We ran r²SCAN+rVV10 on Na2PtO2 (space group Immm, No. 71) and found that its E_f is -1.2 eV per atom.
When NaGeO2F (space group Pna2_1, No. 33) is calculated with r2SCAN, the E_f is -2.1 eV per atom.